Formula, Space group, System, Theory, Remark, Result
LiBaInCl6, P312, "(11-20) surface, 6.6 Å film", r²SCAN+SOC, -, valence band maximum below the vacuum level 7.67 eV
hexagonal intermetallic PtCu3, "P63/mmc, No. 194", "Ga atom occupying a Pt lattice site, 25% Ga substitution", r²SCAN, -, unit-cell parameter a 5.194 Å; cell parameter along the c axis 4.257 Å; average nearest-neighbor distance at the 12-coordinate dopant site 2.597 Å; lattice volume change on a per-atom basis -0.548 %
(001) A15 Fe surface, -, thickness t = 11.6 Å, HSE, -, net magnetization 2.96 Bohr magnetons per atom
AuAl, Pnma, "Fe substituting for Au, 12.5% Fe", r²SCAN, -, electronic DOS in a window of about ±0.4 eV centered on the Fermi energy 0.270 states/eV per atom; spin polarisation near the Fermi level -15.16 %; maximum spin magnetic moment on a single atom 2.178 Bohr magnetons
tetragonal intermetallic Ca2Ir4Ga3Sn, "P-4m2, No. 115", "neutral native Ga interstitial, 30-site supercell", r²SCAN+SOC, -, electronic DOS in a window of about ±0.4 eV centered on the Fermi energy 0.393 states/eV per atom
tetragonal intermetallic TiMoAl4, "I-4m2, No. 119", "neutral vacant Al site (next to 8 Al and 4 Ti), 48-site supercell", SG4, -, electronic DOS in a window of about ±0.4 eV centered on the Fermi energy 0.645 states/eV per atom
MgAu8Al2, C2/m, "(100) surface, 13.8 Å film", HSE, doubtful: it includes the strain energy of another functional's geometry, surface energy per unit area 0.99 J/m^2
orthorhombic ordered Al0.5Ga0.5B2, "Immm, No. 71", -, r²SCAN, -, electronic DOS in a window of about ±0.4 eV centered on the Fermi energy 0.126 states/eV per atom; excess enthalpy over a mechanical mixture of P6/mmm AlB2 and P6/mmm GaB2 18.46 meV/atom
cubic Ba2WInO6 (barium tungsten indium oxide), "Fm-3m, No. 225", "neutral H interstitial defect, 30-site supercell", r²SCAN+D3(BJ)-ATM, -, electronic DOS in a window of about ±0.4 eV centered on the Fermi energy 0.506 states/eV per atom
HfPtS4, P-3m1, "neutral Pt vacancy, 24-atom cell", B1WC, -, calculated largest gap near EF 1.192 eV; calculated electronic gap between occupied and empty levels 1.192 eV
tetragonal CoAl2S4 (cobalt aluminum sulfide), "I41/amd, No. 141", -, CAM-B3LYP, not the ground state, calculated largest gap near EF 5.133 eV; calculated electronic gap between occupied and empty levels 5.133 eV; maximum spin magnetic moment on a single atom 2.602 Bohr magnetons
hexagonal intermetallic Y3RhGa3Sn2, "P-62m, No. 189", -, HSE, -, calculated band gap Eg 0.00 eV